Task: estimate the r2SCAN+rVV10//rev-vdW-DF2 result for CH3OH* → CH2OH* + H* on Ru(10-15) precovered with 8.9 O/nm² (slab cell with a surface area of 1.35 nm²) (remark: the same calculation in rev-vdW-DF2 missed its lab check on clean surfaces' barriers; the layer rearranges into a higher form than its reference, and a lower one may exist; the search may have missed a lower arrangement of the layer; any barrier to entering the layer is left out).
Answer: apparent activation energy relative to the gas-phase reactant -0.09 eV

Task: estimate the rev-vdW-DF2 result for the surface reaction MoOF4_ads → MoF4_ads + O_ads on Mo(110) with 3.6 × 10¹⁴ cm⁻² of preadsorbed C2H5 (slab cell with a surface area of 1.12 nm²) (remark: this method missed its lab check on clean surfaces' barriers).
Answer: apparent activation energy relative to the gas-phase reactant -3.35 eV and transition-state destabilisation relative to the clean surface, both energies referenced to the gas (positive = less stable) 0.12 eV

Q: What does optB88-vdW//rev-vdW-DF2 give for the surface reaction CH3CH2I* → CH3CHI* + H* over Rh(111) at a Me-amd coverage of 2.5 per nm² (1.57 nm² cell, Me-amd: N,N'-dimethylacetamidinate) (remark: the same calculation in rev-vdW-DF2 missed its lab check on clean surfaces' barriers; the barrier may be too high, as the path starts above the reactants' lowest state; any barrier to entering the layer is left out)?
A: The apparent activation energy relative to the gas-phase reactant is 0.15 eV.

Q: What does rev-vdW-DF2 give for the reaction Ir(MeCp)(cod)* → Ir(cyclo[C(CH2)CHCHCHCH])(cod)* + H* on Ir(111) precovered with 5.0 O per nm² (1.61 nm² cell, cod: 1,5-cyclooctadiene) (remark: this method missed its lab check on clean surfaces' barriers; any barrier to entering the layer is left out)?
A: The apparent activation energy relative to the gas-phase reactant is -0.79 eV.